Simulation summary

the aqueous equilibrium [Hf(H2O)8]⁴⁺ + Cl⁻ ⇌ [HfCl(H2O)7]³⁺ + H2O by ωB97M-V/SMD//B3LYP-D4 with 12 explicit outer waters plus a DLPNO-CCSD(T) correction found without them (remark: the same calculation in ωB97M-V/SMD missed its lab check; the method's mean absolute error on like measurements is 2.3 log units) => decadic logarithm of the complexation constant at 25 °C -4.0
complex formation step NH3 + [Ir(NH3)4(H2O)2]³⁺ ⇌ [Ir(NH3)5(H2O)]³⁺ + H2O in aqueous medium by ωB97M-V/SMD//B3LYP-D4 with no outer waters (remark: this method missed its lab check; the method's mean absolute error on like measurements is 8.1 log units) => decadic logarithm of the complexation constant at 25 °C 11.6, standard Gibbs free energy of reaction at 25 °C -66.0 kJ mol⁻¹
conversion of [Cd(H2O)7]²⁺ to dissolved [Cd(HPO4)(H2O)5] in water with uptake of one HPO4²⁻ and loss of 2 H2O, ligand, in any protonation state: phosphate by ωB97M-V/SMD//B3LYP-D4 with 12 explicit outer waters plus a DLPNO-CCSD(T) correction found without them (remark: the same calculation in ωB97M-V/SMD missed its lab check; the method's mean absolute error on like measurements is 2.3 log units) => decadic logarithm of the complexation constant at 25 °C 5.1
formation of [Co(H2PO4)(H2O)5]⁺ from [Co(H2O)6]²⁺ and H2PO4⁻ with release of H2O in aqueous solution, ligand, in any protonation state: phosphate by PBE0-D3(BJ)/SMD//B3LYP-D4 with 12 explicit outer waters (remark: the same calculation in ωB97M-V/SMD missed its lab check; the method's mean absolute error on like measurements is 2.2 log units) => decadic logarithm of the complexation constant at 25 °C 2.6
substitution of CN⁻ for H2O in aqueous [Fe(H2O)6]³⁺ to form [Fe(CN)(H2O)5]²⁺, ligand, in any protonation state: cyanide by ωB97M-V/C-PCM//B3LYP-D4 with no outer waters (remark: the same calculation in ωB97M-V/SMD missed its lab check) => decadic logarithm of the complexation constant at 25 °C 15.3
solution-phase equilibrium C2H8N2 + [Ru(H2O)6]²⁺ ⇌ [Ru(C2H8N2)(H2O)4]²⁺ + 2 H2O (solvent: water), ligand, in any protonation state: ethylenediamine by LC-ωPBE-D3(BJ)/SMD//B3LYP-D4 with no outer waters (remark: the same calculation in ωB97M-V/SMD missed its lab check; the method's mean absolute error on like measurements is 8.8 log units) => decadic logarithm of the complexation constant at 25 °C 25.0
conversion of [Hg(H2O)6]²⁺ to the neutral complex [Hg(SO4)(H2O)5] in aqueous solution by uptake of SO4²⁻ and loss of H2O, ligand, in any protonation state: sulfate by PBE0-D3(BJ)/SMD//B3LYP-D4 with 12 explicit outer waters (remark: the same calculation in ωB97M-V/SMD missed its lab check; the method's mean absolute error on like measurements is 2.2 log units) => decadic logarithm of the complexation constant at 25 °C 2.2
aqueous ligand substitution [MoCl4(H2O)2] + Cl⁻ → [MoCl5(H2O)]⁻ + H2O by PBE0-D3(BJ)/SMD//B3LYP-D4 with 12 explicit outer waters (remark: the same calculation in ωB97M-V/SMD missed its lab check; the method's mean absolute error on like measurements is 2.2 log units) => decadic logarithm of the complexation constant at 25 °C -3.1
reaction [Hg(H2O)6]²⁺ + C2H3O2⁻ ⇌ [Hg(C2H3O2)(H2O)3]⁺ + 3 H2O in aqueous solution, ligand, in any protonation state: acetate by PBE0-D3(BJ)/SMD//B3LYP-D4 with no outer waters (remark: the same calculation in ωB97M-V/SMD missed its lab check; the method's mean absolute error on like measurements is 8.8 log units) => decadic logarithm of the complexation constant at 25 °C 11.3
the aqueous equilibrium [CeF4(H2O)2]⁻ + F⁻ ⇌ [CeF5]²⁻ + 2 H2O by PBE0-D3(BJ)/SMD//B3LYP-D4 with no outer waters (remark: the same calculation in ωB97M-V/SMD missed its lab check; the method's mean absolute error on like measurements is 8.8 log units) => decadic logarithm of the complexation constant at 25 °C 10.1
ligand exchange reaction [Fe(H2O)6]²⁺ + C3H4N2 → [Fe(C3H4N2)(H2O)5]²⁺ + H2O in water, ligand, in any protonation state: imidazole by ωB97M-V/SMD//B3LYP-D4 with no outer waters (remark: this method missed its lab check; the method's mean absolute error on like measurements is 8.1 log units) => decadic logarithm of the complexation constant at 25 °C 2.8, standard Gibbs free energy of reaction at 25 °C -15.8 kJ mol⁻¹
ligand exchange reaction [Fe(NH2OH)(H2O)5]²⁺ + NH2OH → [Fe(NH2OH)2(H2O)4]²⁺ + H2O in water, ligand, in any protonation state: hydroxylamine by ωB97M-V/C-PCM//B3LYP-D4 with no outer waters (remark: the same calculation in ωB97M-V/SMD missed its lab check) => decadic logarithm of the complexation constant at 25 °C 0.2
the aqueous equilibrium [Zn(H2O)6]²⁺ + F⁻ ⇌ [ZnF(H2O)5]⁺ + H2O by PBE0-D3(BJ)/SMD//B3LYP-D4 with 12 explicit outer waters (remark: the same calculation in ωB97M-V/SMD missed its lab check; the method's mean absolute error on like measurements is 2.2 log units) => decadic logarithm of the complexation constant at 25 °C 2.1
formation of [Ru(C2H3O2)2(H2O)4]⁺ from [Ru(C2H3O2)(H2O)5]²⁺ and C2H3O2⁻ with release of H2O in aqueous solution, ligand, in any protonation state: acetate by r2SCAN-D4/SMD//B3LYP-D4 with no outer waters (remark: the same calculation in ωB97M-V/SMD missed its lab check; the method's mean absolute error on like measurements is 8.8 log units) => decadic logarithm of the complexation constant at 25 °C 14.0
the aqueous equilibrium [Co(H2O)6]²⁺ + C4H2O4²⁻ ⇌ [Co(C4H2O4)(H2O)5] + H2O, ligand, in any protonation state: maleate by ωB97M-V/SMD//B3LYP-D4 with 12 explicit outer waters (remark: this method missed its lab check; the method's mean absolute error on like measurements is 1.8 log units) => decadic logarithm of the complexation constant at 25 °C 5.5, standard Gibbs free energy of reaction at 25 °C -31.2 kJ mol⁻¹
the aqueous equilibrium [Ru(H2O)6]³⁺ + NCS⁻ ⇌ [Ru(NCS)(H2O)5]²⁺ + H2O, ligand, in any protonation state: thiocyanate by ωB97M-V/SMD//B3LYP-D4 with no outer waters (remark: this method missed its lab check; the method's mean absolute error on like measurements is 8.1 log units) => decadic logarithm of the complexation constant at 25 °C 13.0, standard Gibbs free energy of reaction at 25 °C -74.3 kJ mol⁻¹
solution-phase equilibrium C2H3N3 + [Cu(C2H3N3)(H2O)5]²⁺ ⇌ [Cu(C2H3N3)2(H2O)3]²⁺ + 2 H2O (solvent: water), ligand, in any protonation state: 1,2,4-triazole by ωB97M-V/C-PCM//B3LYP-D4 with no outer waters (remark: the same calculation in ωB97M-V/SMD missed its lab check) => decadic logarithm of the complexation constant at 25 °C 2.1
complex formation step C5H5N + [In(H2O)6]³⁺ ⇌ [In(C5H5N)(H2O)5]³⁺ + H2O in aqueous medium, ligand, in any protonation state: pyridine by ωB97M-V/C-PCM//B3LYP-D4 with no outer waters (remark: the same calculation in ωB97M-V/SMD missed its lab check) => decadic logarithm of the complexation constant at 25 °C 5.9
ligand exchange reaction [Cu(H2O)6]²⁺ + NH2OH → [Cu(NH2OH)(H2O)5]²⁺ + H2O in water, ligand, in any protonation state: hydroxylamine by ωB97M-V/SMD//B3LYP-D4 with no outer waters (remark: this method missed its lab check; the method's mean absolute error on like measurements is 8.1 log units) => decadic logarithm of the complexation constant at 25 °C 4.9, standard Gibbs free energy of reaction at 25 °C -28.2 kJ mol⁻¹
the aqueous equilibrium [Zn(H2O)6]²⁺ + HS⁻ ⇌ [Zn(HS)(H2O)4]⁺ + 2 H2O, ligand, in any protonation state: sulfide by ωB97M-V/C-PCM//B3LYP-D4 with no outer waters (remark: the same calculation in ωB97M-V/SMD missed its lab check) => decadic logarithm of the complexation constant at 25 °C 10.3
ligand exchange in water ([Al(HO2)2(H2O)4]⁺ + HO2⁻ ⇄ [Al(HO2)3(H2O)3] + H2O), ligand, in any protonation state: peroxide by DLPNO-CCSD(T)/CBS//B3LYP-D4 plus ωB97M-V/SMD solvation with no outer waters (remark: the same calculation in ωB97M-V/SMD missed its lab check; the method's mean absolute error on like measurements is 9.5 log units) => decadic logarithm of the complexation constant at 25 °C 13.8
[In(H2O)6]³⁺(aq) + C2O4²⁻(aq) ⇌ [In(C2O4)(H2O)4]⁺(aq) + 2 H2O, ligand, in any protonation state: oxalate by ωB97M-V/SMD//B3LYP-D4 with 12 explicit outer waters plus a DLPNO-CCSD(T) correction found without them (remark: the same calculation in ωB97M-V/SMD missed its lab check; the method's mean absolute error on like measurements is 2.3 log units) => decadic logarithm of the complexation constant at 25 °C 13.5
aqueous equilibrium [Fe(H2O)6]³⁺ + P2O7⁴⁻ ⇌ [Fe(HP2O7)(OH)(H2O)3]⁻ + 2 H2O, ligand, in any protonation state: pyrophosphate by PBE0-D3(BJ)/SMD//B3LYP-D4 with 12 explicit outer waters (remark: the same calculation in ωB97M-V/SMD missed its lab check; the method's mean absolute error on like measurements is 2.2 log units) => decadic logarithm of the complexation constant at 25 °C 16.3
reaction [Cu(H2O)6]²⁺ + CHN4⁻ ⇌ [Cu(CHN4)(H2O)4]⁺ + 2 H2O in aqueous solution, ligand, in any protonation state: tetrazolate by r2SCAN-D4/SMD//B3LYP-D4 with no outer waters (remark: the same calculation in ωB97M-V/SMD missed its lab check; the method's mean absolute error on like measurements is 8.8 log units) => decadic logarithm of the complexation constant at 25 °C 10.6
reaction [RhCl4(H2O)2]⁻ + Cl⁻ ⇌ [RhCl5(H2O)]²⁻ + H2O in aqueous solution by r2SCAN-D4/SMD//B3LYP-D4 with no outer waters (remark: the same calculation in ωB97M-V/SMD missed its lab check; the method's mean absolute error on like measurements is 8.8 log units) => decadic logarithm of the complexation constant at 25 °C 3.2
complex formation step C2H3N3 + [Ru(H2O)6]³⁺ ⇌ [Ru(C2H3N3)(H2O)5]³⁺ + H2O in aqueous medium, ligand, in any protonation state: 1,2,3-triazole by ωB97M-V/C-PCM//B3LYP-D4 with no outer waters (remark: the same calculation in ωB97M-V/SMD missed its lab check) => decadic logarithm of the complexation constant at 25 °C 12.6
aqueous ligand substitution [SbF5(H2O)] + F⁻ → [SbF6]⁻ + H2O by r2SCAN-D4/SMD//B3LYP-D4 with no outer waters (remark: the same calculation in ωB97M-V/SMD missed its lab check; the method's mean absolute error on like measurements is 8.8 log units) => decadic logarithm of the complexation constant at 25 °C 28.9
ligand-exchange reaction [Cu(H2O)4]⁺ + C2H3N3 → [Cu(C2H3N3)(H2O)2]⁺ + 2 H2O in aqueous solution, ligand, in any protonation state: 1,2,4-triazole by ωB97M-V/C-PCM//B3LYP-D4 with no outer waters (remark: the same calculation in ωB97M-V/SMD missed its lab check) => decadic logarithm of the complexation constant at 25 °C 4.9
substitution of C6H4N3⁻ for H2O in aqueous [Au(H2O)4]³⁺ to form [Au(C6H5N3)(OH)(H2O)2]²⁺, ligand, in any protonation state: benzotriazole by ωB97M-V/SMD//B3LYP-D4 with 12 explicit outer waters plus a DLPNO-CCSD(T) correction found without them (remark: the same calculation in ωB97M-V/SMD missed its lab check; the method's mean absolute error on like measurements is 2.3 log units) => decadic logarithm of the complexation constant at 25 °C 22.3
substitution of H2PO4⁻ for H2O in aqueous [In(H2O)6]³⁺ to form [In(H2PO4)(H2O)5]²⁺, ligand, in any protonation state: phosphate by ωB97M-V/C-PCM//B3LYP-D4 with no outer waters (remark: the same calculation in ωB97M-V/SMD missed its lab check) => decadic logarithm of the complexation constant at 25 °C 17.0
ligand exchange in water ([Al(C2H3O2)2(H2O)4]⁺ + C2H3O2⁻ ⇄ [Al(C2H3O2)3(H2O)3] + H2O), ligand, in any protonation state: acetate by PBE0-D3(BJ)/SMD//B3LYP-D4 with 12 explicit outer waters (remark: the same calculation in ωB97M-V/SMD missed its lab check; the method's mean absolute error on like measurements is 2.2 log units) => decadic logarithm of the complexation constant at 25 °C 1.1
complex formation in water (C2H4NO2⁻ + [Sc(H2O)7]³⁺ ⇌ [Sc(C2H5NO2)(OH)(H2O)4]²⁺ + 2 H2O), ligand, in any protonation state: glycinate by r2SCAN-D4/SMD//B3LYP-D4 with 12 explicit outer waters (remark: the same calculation in ωB97M-V/SMD missed its lab check; the method's mean absolute error on like measurements is 1.9 log units) => decadic logarithm of the complexation constant at 25 °C 8.5